Computed values

At the HSE06 ΔSCF on r²SCAN geometries level, an In atom (neighbours O at 2.05, 2.08, 2.09 and 2.22 Å; H at 2.02 Å; nearest metal Zn at 3.15 Å; 2.02 Å from the defect) at an O vacancy holding one H (charge +1; as H on metal; the missing O was bonded to 4 In; nearest metals In at 2.1 Å, In at 2.3 Å, In at 2.3 Å, In at 2.5 Å and In at 3.1 Å) in amorphous phase of In-Ga-Zn-O with 3:1:1 cation stoichiometry (remark: not checked against measurements; a learned potential made the glass; without the cell's charged background, about 0.2 eV higher per unit of positive charge) shows a core-level In 3d binding-energy shift (relative to its element's mean in the defect-free film) of 0.18 eV.
At the r²SCAN+rVV10//rev-vdW-DF2 level, SiH3Cl on the Co/Si-terminated (100) surface of CoSi at an initial Cl coverage of 8.5 atoms nm⁻² (1.17 nm² surface supercell) (remark: the same calculation in rev-vdW-DF2 missed its lab check on clean surfaces; the surface itself rearranges; an adsorbed state may be short-lived; it may split as it lands; the slab's lower magnetic state isn't used; it binds differently on the clean surface) shows a change in adsorption energy from the clean surface (positive if weaker) of 1.50 eV.